PBEsol gives ThSc3PbBi3 (R3m, No. 160) a computed band-gap energy of 0.00 eV. Boltzmann equation in r2SCAN+rVV10 gives PdPtHfS6 (P3m1) (temperature: 300) a BTE-calculated mean phonon thermal conductivity κ_ph at 300 K using the r²SCAN functional of 43.15 W/m-K, a lowest principal lattice thermal conductivity at 300 K from the phonon Boltzmann equation with r2SCAN force constants of 0.61 W/m-K, a maximum-to-minimum directional phonon thermal conductivity ratio at 300 K from vdW-corrected r²SCAN of 105.2, a mean relative phonon linewidth at 300 K (dispersion-corrected r2SCAN) of 1.1 % and a ratio of coherence conductivity κ_c to total lattice thermal conductivity κ_L at 300 K (BTE with the r2SCAN functional) of 0.0 %. HSE06 predicts that NaNbBr2Cl6 (P-1) has a computed smallest valence-to-conduction band separation at the same k-point of 2.47 eV. r2SCAN+rVV10 gives YCuTe2 (P63mc) an electron DOS mass of 1.66 mₑ, a minimum directional electron effective mass of 0.47 mₑ, an effective electron mass m_n* in the direction of largest mass of 0.91 mₑ, an energy of the next band above the CBM at the same k-point, relative to the CBM of 0.14 eV, a valence-band DOS effective mass of 0.86 mₑ and a minimum eigenvalue of the hole effective-mass tensor of 0.33 mₑ. r2SCAN+rVV10 predicts that Cs2PoBr6 (P-3m1, No. 164) has a total magnetic moment per atom of 0.00 μB/atom. linear response in PBEsol gives LaIrAlSi (Cmcm, No. 63) an electron-phonon coupling parameter λ_el-ph of 0.76. r2SCAN predicts that LuRe2Si2 (I4/mmm, No. 139) has a volume per atom of 16.6 Å³/atom. r2SCAN predicts that NiRuIr (Imm2, No. 44) has a volume per atom of 12.8 Å³/atom. r2SCAN+rVV10 predicts that La2PSe (R-3m, No. 166) has a volume per atom of 27.9 Å³/atom. r2SCAN predicts that Ba8Pd3 (R-3) has a flat-surface solar absorptance of 50 %, a T_vis (daylight, 200 nm thick film) of 0.0 %, a reflectivity R(λ = 633 nm) of 45 %, a −Re(ε)/Im(ε) at a wavelength of 633 nm of 0.18 and an absolute reflectance anisotropy between polarizations at 633 nm of 5 points. r2SCAN predicts that FeTe2 (Pa-3, No. 205) has a formation energy of -0.04 eV/atom. In experiments on FeTe2 (ε, Pnnm), the formation enthalpy is -17.3 kcal/mol (298 K). r2SCAN+rVV10 predicts that Lu2IrAu (P4/mmm) has a volume per atom of 19.8 Å³/atom. PBEsol predicts that Pd2CuH2 (I4/mmm) has a mass density of 10.12 g/cm3 and a DOS at the Fermi level of 0.19 per eV per atom. r2SCAN gives ZrReSi (P-62m) a ρ_ph(300 K) along the best-conducting direction (r2SCAN) of 26.62 uOhm cm, a maximum-to-minimum directional resistivity ratio from the r²SCAN functional of 2.75, a phonon-limited resistivity at 77 K from the Ziman formula (r2SCAN) of 4.96 uOhm cm, a temperature coefficient of the phonon-limited resistivity at 300 K in r2SCAN of 0.394 % per K, a Drude scattering time τ at 300 K of 20.5 fs and a ħω_p (r²SCAN) of 2.27 eV. PBEsol, from the optical spectrum gives MgPt2ZnSn2 (P-4m2) (wavelength: 633, thickness: 10) a ħω_p (Drude) of 7.10 eV. r2SCAN gives NiSbAs (Pmn21, No. 31) a volume per atom of 18.6 Å³/atom. r2SCAN+rVV10 predicts that PbSn2SeS2 (I4/mmm, No. 139) has a formation energy of -0.49 eV/atom. r2SCAN predicts that GeS2 (Pnma, No. 62) has a total magnetic moment per atom of 0.00 μB/atom. r2SCAN gives Li2PdSn (F-43m, No. 216) a total magnetic moment per atom of 0.00 μB/atom. r2SCAN predicts that Au2In3 (P-3m1, No. 164) has a total magnetic moment per atom of 0.00 μB/atom. HSE06 gives PbBeF4 (Pnma, No. 62) a computed band-gap energy of 6.66 eV. r2SCAN predicts that RbBiSbF7 (Pmn21) has a total magnetic moment per atom of 0.00 μB/atom. r2SCAN, of the electrons alone, at long wavelengths predicts that K2Be2TeS4 (Cmcm) has a birefringence δ of 0.763 and a RI of 2.280. r2SCAN+D4 gives As8O13 (R3m, No. 160) a total magnetic moment per atom of 0.00 μB/atom. PBEsol predicts that Y2SiI (R-3m) has an e-ph-limited resistivity at 300 K, minimised over current direction of 22.90 uOhm cm, an electrical resistivity anisotropy ratio (max/min) of 3.66, a Ziman resistivity ρ_e-ph at T = 77 K of 5.44 uOhm cm, a phonon-limited (1/ρ)(dρ/dT) at T = 300 K of 0.36 % per K, a Drude scattering time τ at 300 K of 12.5 fs and a plasma frequency (PBEsol) of 3.59 eV. r2SCAN gives Ba5Ta4O15 (P-3m1, No. 164) a mass density of 7.94 g/cm3, a ΔE vs. competing phases of -41 meV/atom and a cohesive energy per atom of 6.84 eV/atom. r2SCAN predicts that CaPt2Au3 (P6/mmm) has a computed band-gap energy of 0.00 eV. r2SCAN, of the electrons alone, at long wavelengths gives β-NaAlO2 a RI of 1.579 and a birefringence δ of 0.015. Measurements on it find a refractive index of 1.566 (at 589 nm). r2SCAN+rVV10 gives Hf3Te2 (I4/mmm, No. 139) a mass density of 10.60 g/cm3, a ΔE vs. competing phases of -30 meV/atom, a cohesive energy per atom of 5.72 eV/atom and a DOS at the Fermi level of 0.38 per eV per atom. r2SCAN predicts that TbAuSi (P63mc, No. 186) has a volume per atom of 20.7 Å³/atom. PBEsol predicts that Li3Au4Sn (Im-3m, No. 229) has a total magnetic moment per atom of 0.00 μB/atom. r2SCAN+rVV10 gives Ba2AgS2I2 (I4/mmm, No. 139) a volume per atom of 31.5 Å³/atom.